Computed values

Within r2SCAN with a full core hole, the O atom (of those within 4 Å) whose 1s level changes most at an O vacancy (charge +2) in amorphous In-Ga-Zn-O (In:Ga:Zn = 3:1:1) (remark: such values missed their lab check; a learned potential made the glass; some sites aren't minima in HSE06; some sites include a lasting rearrangement of the glass) is found to have an E_onset(defect) − E_onset(defect-free) for the O K edge of the same atom, averaged over 34 sites of -0.10 eV, a change in onset energy of an atom's O K-edge absorption on introducing the defect, lowest of 34 sites of -1.27 eV, an O K-edge absorption onset shift relative to the same atom without the defect, maximum over 34 sites of 0.69 eV, an O K-edge NEXAFS onset shift scatter (1σ, N = 34 sites) of 0.39 eV and an O K-edge XAS onset shift versus the same atom in the defect-free cell, averaged over 5 sites with 2 In, 1 Ga and 1 Zn neighbours of -0.04 eV.
Within r2SCAN with half a core hole, an O atom (of a hydroxyl; neighbours In at 2.14 Å (which has 5 O), In at 2.25 Å (5 O); H at 0.979 Å; 0.98 Å from the defect) at interstitial H (charge +1; as a hydroxyl; nearest metals In at 2.6 Å, In at 2.6 Å, In at 2.6 Å, Zn at 2.7 Å and Zn at 3.0 Å) in a-InGaZnO4 cooled at a rate of 3 × 10¹² K/s (remark: such values missed their lab check; a learned potential made the glass) is found to have an oxygen K-edge absorption threshold shift ΔE relative to the same atom in the absence of the defect of 1.58 eV and a shift in the center of gravity of the O K-edge absorption relative to the same atom without the defect of 1.14 eV.
An O atom (neighbours Zn at 1.97 Å (which has 4 O), In at 2.20 Å (3 O), In at 2.23 Å (6 O), In at 2.41 Å (6 O); 2.62 Å from the defect) at an O vacancy (charge 0; the missing O was bonded to 1 In and 2 Zn; nearest metals In at 1.3 Å, Zn at 1.7 Å, Zn at 2.7 Å, Zn at 2.8 Å and Zn at 3.2 Å) in amorphous In-Ga-Zn-O (In:Ga:Zn = 5:1:6) was studied in r2SCAN with a full core hole (remark: such values missed their lab check; a learned potential made the glass; includes a lasting rearrangement of the glass), where its oxygen K-edge absorption threshold shift ΔE relative to the same atom in the absence of the defect equals 0.03 eV and its shift in the center of gravity of the O K-edge absorption relative to the same atom without the defect equals -0.19 eV.
Within LAK with a full core hole on r2SCAN geometries, an O atom (neighbours Zn at 1.92 Å (which has 4 O), In at 2.06 Å (5 O), In at 2.18 Å (5 O), In at 2.59 Å (4 O); 3.6 Å from the defect) at an O vacancy (charge 0; the missing O was bonded to 2 In, 1 Ga and 1 Zn; nearest metals In at 1.7 Å, In at 1.9 Å, Zn at 2.6 Å, Ga at 3.2 Å and Ga at 3.3 Å) in amorphous In-Ga-Zn oxide (In:Ga:Zn = 5:1:3) (remark: such values missed their lab check; a learned potential made the glass) is found to have an oxygen K-edge absorption threshold shift ΔE relative to the same atom in the absence of the defect of -0.72 eV and a shift in the center of gravity of the O K-edge absorption relative to the same atom without the defect of 0.17 eV.
Within r2SCAN with half a core hole, an O atom (neighbours Ga at 1.81 Å (which has 4 O), In at 2.14 Å (5 O), In at 2.17 Å (4 O); 3.38 Å from the defect) at an O vacancy (charge 0; the missing O was bonded to 3 In; nearest metals In at 1.8 Å, In at 2.0 Å, In at 2.5 Å, Zn at 3.4 Å and Ga at 3.5 Å) in amorphous In-Ga-Zn oxide (In:Ga:Zn = 2:3:1) (remark: such values missed their lab check; a learned potential made the glass) is found to have an oxygen K-edge absorption threshold shift ΔE relative to the same atom in the absence of the defect of -0.46 eV and a shift in the center of gravity of the O K-edge absorption relative to the same atom without the defect of 0.41 eV.
Within r2SCAN with a full core hole, an O atom (neighbours Ga at 1.96 Å (which has 4 O), Zn at 1.97 Å (4 O), Zn at 2.14 Å (4 O), Zn at 2.14 Å (4 O); 1.78 Å from the defect) at an O vacancy (charge +2; the missing O was bonded to 1 Ga and 3 Zn; nearest metals Ga at 1.8 Å, Zn at 2.0 Å, Zn at 2.3 Å, Zn at 2.5 Å and Ga at 2.9 Å) in amorphous In-Ga-Zn oxide (In:Ga:Zn = 1:1:4) (remark: such values missed their lab check; a learned potential made the glass) is found to have an oxygen K-edge absorption threshold shift ΔE relative to the same atom in the absence of the defect of 0.19 eV and a shift in the center of gravity of the O K-edge absorption relative to the same atom without the defect of -0.38 eV.
An O atom (of a hydroxyl; neighbours In at 2.27 Å (which has 5 O), In at 2.39 Å (6 O), In at 2.43 Å (6 O); H at 0.976 Å; 0.98 Å from the defect) at interstitial H (charge +1; as a hydroxyl; nearest metals In at 2.4 Å, In at 2.5 Å, In at 2.6 Å, In at 2.8 Å and In at 3.3 Å) in amorphous In-Zn oxide (In:Zn = 5:1) was studied in r2SCAN with half a core hole (remark: such values missed their lab check; a learned potential made the glass), where its oxygen K-edge absorption threshold shift ΔE relative to the same atom in the absence of the defect equals 2.01 eV and its shift in the center of gravity of the O K-edge absorption relative to the same atom without the defect equals 1.06 eV.
Within LAK with a full core hole on r2SCAN geometries, an O atom (neighbours Ga at 1.91 Å (which has 4 O), Zn at 1.96 Å (4 O), In at 2.24 Å (6 O), In at 2.33 Å (6 O); 2.3 Å from the defect) at an O vacancy (charge +2; the missing O was bonded to 1 In and 2 Ga; nearest metals In at 2.0 Å, Ga at 2.6 Å, Ga at 2.7 Å, Zn at 3.1 Å and Zn at 3.3 Å) in amorphous In-Ga-Zn-O (In:Ga:Zn = 2:1:1) (remark: such values missed their lab check; a learned potential made the glass) is found to have an oxygen K-edge absorption threshold shift ΔE relative to the same atom in the absence of the defect of -0.68 eV and a shift in the center of gravity of the O K-edge absorption relative to the same atom without the defect of -0.16 eV.
Within r2SCAN with half a core hole, an O atom (neighbours Ga at 1.87 Å (which has 4 O), Ga at 1.89 Å (4 O), Ga at 1.91 Å (3 O); 2.98 Å from the defect) at an O vacancy (charge 0; the missing O was bonded to 1 Ga and 2 Zn; nearest metals Ga at 1.4 Å, Zn at 1.5 Å, Zn at 1.8 Å, Ga at 3.3 Å and Ga at 3.4 Å) in amorphous Ga-Zn oxide (Ga:Zn = 1:1) (remark: such values missed their lab check; a learned potential made the glass) is found to have an oxygen K-edge absorption threshold shift ΔE relative to the same atom in the absence of the defect of -0.92 eV and a shift in the center of gravity of the O K-edge absorption relative to the same atom without the defect of -0.05 eV.
An O atom (neighbours Zn at 1.87 Å (which has 4 O), Zn at 1.97 Å (4 O), Zn at 2.03 Å (4 O), In at 2.23 Å (5 O); 3.72 Å from the defect) at an O vacancy (charge +2; the missing O was bonded to 1 In and 3 Zn; nearest metals Zn at 2.0 Å, Zn at 2.0 Å, In at 2.4 Å, Zn at 2.5 Å and Zn at 2.9 Å) in amorphous In-Ga-Zn-O (In:Ga:Zn = 1:3:6) was studied in r2SCAN with half a core hole (remark: such values missed their lab check; a learned potential made the glass), where its oxygen K-edge absorption threshold shift ΔE relative to the same atom in the absence of the defect equals 0.07 eV and its shift in the center of gravity of the O K-edge absorption relative to the same atom without the defect equals 0.04 eV.
An O atom (neighbours Ga at 1.89 Å (which has 4 O), Ga at 1.93 Å (4 O), Ga at 1.98 Å (4 O); 2.02 Å from the defect) at an O vacancy (charge +2; the missing O was bonded to 3 Ga; nearest metals Ga at 2.3 Å, Ga at 2.3 Å, Ga at 2.5 Å, Ga at 3.1 Å and Ga at 3.1 Å) in amorphous Ga2O3 was studied in r2SCAN with half a core hole (remark: such values missed their lab check; a learned potential made the glass), where its oxygen K-edge absorption threshold shift ΔE relative to the same atom in the absence of the defect equals 0.24 eV and its shift in the center of gravity of the O K-edge absorption relative to the same atom without the defect equals -0.45 eV.
Within r2SCAN with a full core hole, an O atom (neighbours In at 2.07 Å (which has 4 O), In at 2.14 Å (5 O), In at 2.17 Å (5 O); 2.42 Å from the defect) at an O vacancy (charge 0; the missing O was bonded to 4 In; nearest metals In at 1.8 Å, In at 2.0 Å, In at 2.4 Å, In at 2.7 Å and In at 3.9 Å) in amorphous In-Ga-Zn-O (In:Ga:Zn = 10:1:1) (remark: such values missed their lab check; a learned potential made the glass) is found to have an oxygen K-edge absorption threshold shift ΔE relative to the same atom in the absence of the defect of -0.40 eV and a shift in the center of gravity of the O K-edge absorption relative to the same atom without the defect of -0.26 eV.
Within r2SCAN with half a core hole, the O atom (of those within 4 Å) whose 1s level changes most at an O vacancy (charge +2) in amorphous indium-zinc oxide (1:5 In:Zn) (remark: such values missed their lab check; a learned potential made the glass; some sites aren't minima in HSE06; some sites include a lasting rearrangement of the glass) is found to have a chemical shift of the O K-edge NEXAFS onset from the same atom's defect-free value, mean across the 3 sites with 2 In and 2 Zn in the first coordination shell of -0.20 eV, a chemical shift of the O K-edge NEXAFS onset from the same atom's defect-free value, mean across the 11 sites with 1 In and 3 Zn in the first coordination shell of -0.46 eV, a site-matched ΔE0 of the O K edge onset relative to the pristine host, averaged over 9 sites bonded to 4 Zn of 0.09 eV, a defect-induced shift of the O K-edge XANES centroid for the same atom (mean of 25 sites) of -0.16 eV, an O K-edge absorption centroid shift relative to the same atom without the defect, minimum over 25 sites of -0.81 eV and a change in centroid energy of an atom's O K-edge absorption on introducing the defect, highest of 25 sites of 0.32 eV.